First-principles data

With GGA-PBEsol, we obtain for a neutral antimony antisite on the bismuth site (SbBi) (next to 2 Se and 4 Te) in BiSbSeTe<sub>2</sub> (P1) (30 atoms per supercell) a computed gap between the highest occupied and lowest unoccupied levels of 0.142 eV.
With GGA-PBEsol, we obtain for a (010)-oriented surface of Ta<sub>3</sub>CN<sub>2</sub> (Amm2) (slab thickness = 4.5 Å) an average nearest-neighbour interatomic distance of 2.006 Å, a film thickness t from the outermost nuclear positions of 3.541 Å and a minimum distance between any two atoms of 1.984 Å.
With PET-OMat-S (machine-learned potential), we obtain for SrEuSiGe3 (Imm2) a volume per atom of 24.3 Å³ per atom.
Calculations on the (110) surface of MoGeSi (I4mm) (9.2 Å film) with GGA-PBE yield a work function of 4.21 eV.
With optB88-vdW, we obtain for a (100)-oriented surface of nickel monosilicide (Pmmn) (slab thickness = 8.8 Å) a density of states N(E) averaged over approximately E<sub>F</sub> ± 0.2 eV of 0.386 states/eV per atom.
With PBE+D3(BJ), we obtain for N substituting for S (next to 3 Pt) in SnPtS2Se2 (P3m1) (1 in 8) a cell length a of 3.686 Å, a lattice constant c of 10.63 Å, an average bond length at the dopant site (3 nearest neighbors) of 2.172 Å and a ΔV<sub>atom</sub>/V<sub>atom</sub> of -1.790 %.
With DFT-LDA, we obtain for the neutral oxygen vacancy (VO) (site 2 of 3) in chromium(VI) oxide (Ama2) (32 atoms per supercell) a computed widest gap in the density of states around E<sub>F</sub> of 0.963 eV and a computed gap between the highest occupied and lowest unoccupied levels of 0.289 eV. When undoped CrO3 (Ama2) is measured, the optical gap is 2.0 eV.
With revPBE, we obtain for a (110)-oriented surface of IrCo<sub>2</sub>Ni (Pmmm) (slab thickness = 4.2 Å) (remark: not the ground state) a work function of 4.95 eV.
Calculations on InGaAl2N4 (P-42m) with r²SCAN yield a cell length a of 4.558 Å and a lattice constant c of 4.556 Å.
Calculations on an antimony dopant on a silicon site (SbSi) (site 2 of 2) in titanium orthosilicate (P2) (on 1 of 6 sublattice sites) with GGA-PBE yield a net magnetic moment of the simulation cell (spin only) of 1 μB and a maximum site-projected spin moment of 0.190 μB.
With DFT-LDA, we obtain for S2Te2VW (P3m1, no. 156) a density of states N(E) averaged over approximately E<sub>F</sub> ± 0.4 eV of 0.415 states/eV per atom, a spin polarisation in the vicinity of the Fermi level of -19.44 % and a maximum site-projected spin moment of 0.556 μB.
Calculations on Cu<sub>2</sub>TlTe<sub>2</sub> (I4/mmm) with GGA-PBE yield a density of states N(E) averaged over approximately E<sub>F</sub> ± 0.2 eV of 0.350 states/eV per atom.
Calculations on In<sub>4</sub>SbP<sub>3</sub> (P-43m) with PBE+D3 yield a volume per atom of 28.6 Å³ per atom.
Calculations on HfTi4VN6 (P3m1) with DFT-LDA yield a formation enthalpy of -1.99 eV/atom.
With HSE, we obtain for Sn<sub>6</sub>S<sub>3</sub>SeTe<sub>2</sub> (P-1) a computed gap between the highest occupied and lowest unoccupied levels of 0.000 eV.
With GGA-PBE, we obtain for Sr<sub>2</sub>Pt<sub>3</sub>O<sub>8</sub> (R-3m) a harmonic mean of the directional hole effective masses of 2.208 m_0.
Calculations on a two-dimensional structure of ZrSnS<sub>2</sub>Se<sub>2</sub> (Pm) (2 layers thick) with PET-OMat-S+D3(BJ) (machine-learned potential) yield a cleaving energy of 0.37 J/m².
Calculations on BaSrCl<sub>4</sub> (P4/mmm) with GGA-PBEsol yield a formation enthalpy of -2.60 eV/atom.
With DFT-LDA, we obtain for an arsenic dopant on a sulfur site (AsS) (next to 3 Ti) in TiSnS<sub>4</sub> (P-3m1) (1-in-16 doping, with -1.2% equibiaxial strain parallel to (0001)) an energy of substitution of 2.01 eV.
With rev-vdW-DF2, we obtain for the (10-10) surface of MnCu (R-3m) (4.9 Å film) (remark: doubtful) a work function of 4.58 eV.
With GGA-PBEsol, we obtain for CrVO<sub>3</sub> (R3c) (remark: not the ground state) a formation enthalpy of -2.13 eV/atom.
With GGA-PBEsol, we obtain for a (100)-oriented surface of Ca<sub>3</sub>H<sub>2</sub>I<sub>4</sub> (I4/mmm) (slab thickness = 4.5 Å) an ionisation energy of 6.18 eV.
Calculations on a (110)-oriented surface of AgCuNiSn (F-43m) (slab thickness = 6.7 Å) with GGA-PBE yield a density of states N(E) averaged over approximately E<sub>F</sub> ± 0.2 eV of 0.515 states/eV per atom.
With GGA-PBEsol, we obtain for a (101)-cut slab of NiFe (~10 Å thick, outermost Fe replaced by Mn) a density of states N(E) averaged over approximately E<sub>F</sub> ± 0.2 eV of 0.824 states/eV per atom, a spin polarisation in the vicinity of the Fermi level of -33.35 % and a maximum site-projected spin moment of 3.256 μB.
Calculations on Co substituting for Ni in NiCuAl3 (P3m1) (16.7% Co) with GGA-PBE yield a cell length a of 4.105 Å, a lattice constant c of 4.922 Å, an average bond length at the dopant site (11 nearest neighbors) of 2.554 Å and a ΔV<sub>atom</sub>/V<sub>atom</sub> of -0.136 %.
With GGA-PBE, we obtain for the (010) surface of TiMo (Cmmm) (16.4 Å film) a surface energy per unit area of 2.17 J/m².
With GGA-PBEsol, we obtain for In<sub>6</sub>P<sub>2</sub>SbAs<sub>3</sub> (Pm) a volume per atom of 28.2 Å³ per atom.
With PW91, we obtain for a neutral Nb interstitial in Ba2ZrNbO6 (P4/mmm) (30-atom cell) (remark: doubtful) a density of states N(E) averaged over approximately E<sub>F</sub> ± 0.4 eV of 0.255 states/eV per atom.
Calculations on a gold dopant on a magnesium site (AuMg) (site 3 of 3) in Mg<sub>7</sub>ZnO<sub>8</sub> (Cmmm) (7.14% Au-doped) with GGA-PBE yield a computed widest gap in the density of states around E<sub>F</sub> of 1.071 eV and a computed gap between the highest occupied and lowest unoccupied levels of 0.468 eV.
With PET-OMat-S (machine-learned potential), we obtain for a (100)-oriented surface of TiW<sub>4</sub> (C2/m) (slab thickness = 6.4 Å) a surface energy per unit area of 3.36 J/m².
With MACE-MPA-0+D3(BJ) (machine-learned potential), we obtain for BaNCSI (P2<sub>1</sub>/m) a B<sub>0</sub> of 28 GPa.
Calculations on a neutral Si vacancy (site 4 of 5) in Ge3Si5 (Pm) (32-atom cell, Ge-rich) with GGA-PBEsol (remark: doubtful: it includes the strain energy of another functional's geometry) yield an E<sub>form</sub> of 3.37 eV.